{"formula": "Cs₂Ge₂IBr₅", "sg": "Pm", "xc": "r2SCAN+rVV10", "calculated density [g/cm^3]": 4.30, "E_hull (compound itself excluded from the hull) [meV atom⁻¹]": 5, "E_coh [eV atom⁻¹]": 3.04}
{"formula": "Ca2ThS3", "sg": "C2/m", "xc": "r2SCAN, from the optical spectrum", "free-carrier plasma frequency ωp [eV]": 3.43}
{"formula": "LaPdSn₃", "sg": "I4mm", "xc": "anisotropic Eliashberg theory in r2SCAN", "Tc within anisotropic Migdal-Eliashberg theory at the r2SCAN level [K]": 0.0}
{"formula": "Li₂In₄S₅", "sg": "P3̄m1", "xc": "r2SCAN+rVV10", "formation energy from the elements [eV atom⁻¹]": -0.87}
{"formula": "beta-BiI", "sg": "C2/m", "xc": "DFT (r2SCAN)", "high-frequency dielectric constant": 8.71}
{"formula": "Ta₂MoB₂", "sg": "P4/mbm", "xc": "DFT (r2SCAN)", "formation energy from the elements [eV atom⁻¹]": -0.77}
{"formula": "LiAl(TeO₃)₂", "sg": "P2₁", "xc": "DFT (r2SCAN)", "formation energy from the elements [eV atom⁻¹]": -1.82}
{"formula": "K₃TmU₃O₁₂", "sg": "R3̄m", "xc": "DFT (r2SCAN)", "formation energy from the elements [eV atom⁻¹]": -3.17}
{"formula": "AgZnIn₄", "sg": "I422", "xc": "DFT (r2SCAN)", "formation energy from the elements [eV atom⁻¹]": -0.01}
{"formula": "ThRhGa", "sg": "P6̄2m", "xc": "r2SCAN+rVV10", "magnetic moment per atom [μB/atom]": 0.00}
{"formula": "CdAlSbSe", "sg": "Pmn2₁", "xc": "r2SCAN+rVV10, averaged at 300 K", "average effective mass of holes [m0]": 0.31}
{"formula": "MoTe4Br", "sg": "P-1", "xc": "DFT (r2SCAN)", "high-frequency dielectric constant": 10.25}